[SOGGA] triclinic AgAu3Hg4Se2S2 (P1, No. 1): hole mass (harmonic mean over directions) = 0.220 m_e